Calculated properties

tantalum tungsten silicide (TaWSi4) (space group C2/m, monoclinic), neutral B at an interstitial site, 36-atom cell by HISS → density of states within about 0.4 eV of the Fermi energy 0.158 states/eV per atom
Ge2Si2C (space group Imm2, orthorhombic), (1 0 0) surface, 5.4 Å film by HSE06 hybrid DFT (remark: doubtful: the cells may differ in a second way, such as a distortion that only some of them made, so their differences needn't come from the stated change) → density of states within about 0.2 eV of the Fermi energy 0.249 states/eV per atom